Calculated properties

According to rev-vdW-DF2, Ru substituting for one Al atom at a depth of 2.8 Å in Al-terminated RuAl(100) (remark: magnetic, but relaxed without spin) has a Ru z-coordinate relative to the top atoms of the clean slab (positive towards vacuum) of -2.88 Å, a Ru off-centering distance of 0.07 Å, a d(Ru–nearest Ru) of 2.56 Å, a r(Ru–nearest Al) of 2.89 Å, a Ru Bader charge of -0.10 e and a maximum relaxation distance of any host atom of 0.05 Å.

At the rev-vdW-DF2 level, Ru in place of one W atom 1.2 Å below the Si-terminated tetragonal WSi2(112) surface shows a Ru z-coordinate relative to the top atoms of the clean slab (positive towards vacuum) of -1.36 Å, a Ru off-centering distance of 0.16 Å, a r(Ru–nearest Si) of 2.46 Å, a Ru Bader charge of -0.76 e and a maximum relaxation distance of any host atom of 0.12 Å.

At the rev-vdW-DF2 level, one Ru atom filling a single Ni vacancy 0.7 Å beneath the Si-terminated (111) facet of NiSi$_2$ shows a Ru z-coordinate relative to the top atoms of the clean slab (positive towards vacuum) of -0.61 Å, a Ru off-centering distance of 0.10 Å, a r(Ru–nearest Si) of 2.37 Å, a Ru Bader charge of -1.36 e and a maximum relaxation distance of any host atom of 0.07 Å.

According to rev-vdW-DF2, Ru in place of one Si atom 4.2 Å below the Ru/Si-terminated CsCl-type RuSi(110) surface has a Ru z-coordinate relative to the top atoms of the clean slab (positive towards vacuum) of -4.20 Å, a Ru off-centering distance of 0.01 Å, a d(Ru–nearest Ru) of 2.55 Å, a r(Ru–nearest Si) of 2.89 Å, a Ru Bader charge of 0.00 e and a maximum relaxation distance of any host atom of 0.08 Å.

At the rev-vdW-DF2 level, Ru in place of one Mo atom 3.1 Å below the Si-terminated tetragonal MoSi2(112) surface shows a Ru z-coordinate relative to the top atoms of the clean slab (positive towards vacuum) of -3.14 Å, a Ru off-centering distance of 0.07 Å, a r(Ru–nearest Si) of 2.55 Å, a Ru Bader charge of -0.69 e and a maximum relaxation distance of any host atom of 0.21 Å.

According to rev-vdW-DF2, Ru in place of one N atom in the top plane of the TiN(100) surface (Ru moves off-site on relaxation) has a Ru z-coordinate relative to the top atoms of the clean slab (positive towards vacuum) of 1.03 Å, a Ru off-centering distance of 1.03 Å, a r(Ru–nearest Ti) of 2.48 Å, a Ru Bader charge of -1.19 e and a maximum relaxation distance of any host atom of 0.10 Å.

According to rev-vdW-DF2, the Ru_W defect 3.1 Å below the W(100) surface has a Ru z-coordinate relative to the top atoms of the clean slab (positive towards vacuum) of -3.07 Å, a Ru off-centering distance of 0.01 Å, a r(Ru–nearest W) of 2.73 Å, a Ru Bader charge of -0.63 e and a maximum relaxation distance of any host atom of 0.04 Å.

According to rev-vdW-DF2, substitutional Ru at a top-layer Si site of Ni/Si-terminated NiSi(111) (off-site relaxation of Ru, indices for a cell with b < a < c) (remark: a whole plane shifted sideways, so it may depend on the slab's size; metastable, as a structure with a displaced host atom lies lower) has a Ru z-coordinate relative to the top atoms of the clean slab (positive towards vacuum) of -0.15 Å, a Ru off-centering distance of 0.82 Å, a r(Ru–nearest Si) of 2.32 Å, a r(Ru–nearest Ni) of 2.46 Å, a Ru Bader charge of -0.50 e and a maximum relaxation distance of any host atom of 1.27 Å.